Computed values

compound  symmetry  theory  magnetic moment [μB per atom]
CoPt4Ni  P4/mmm  HISS  0.76
Cs2NiF5  P4/mmm  r²SCAN  0.00